formula & case & functional & remark & shortest bond length Hf-O [Å] & longest bond length Hf-O [Å] & bond length Hf-N [Å] & bond length Hf-F (to the adsorbate) [Å] \\
\hline
amino-functionalized (001) facet of monoclinic-phase HfO$_2$, carrying 3.8 NH$_2$ bridges and 3.8 OH bridges per nm² & surface Hf atom (bonded to 5 O and N, and to F of the adsorbate; 1.1 Å below the adsorbate-free surface's top heavy atom; one of 2 alike) beside reacted hexafluorobutadiene (split into C4F5 (on O) and F (on Hf)), surface concentration Γ = 0.95 nm⁻² & r²SCAN+rVV10 & the surface is metastable, as it has a lower form; other products may be lower & 1.98 & 2.30 & 2.21 & 2.17 \\